Simulation summary

PET-OMat-S (machine-learned potential) predicts that FeInLa3 [P4mm] has a volume of 30 Å³/atom.

hybrid DFT (HSE06) predicts that CsNaSe4Y2 [P-6m2] has a calculated band gap of 2.7 eV.